DFT results

r2SCAN+rVV10 on r2SCAN geometries gives an extra K atom in amorphous HfSiO4 (charge +1, Fermi level at mid-gap, mean over cells' lowest sites) (remark: not checked against measurements; a learned potential made the glass; the glass settled further in some cells) a solution energy (against bulk K) of -3.29 eV and a solution energy (against a free K atom) of -4.21 eV.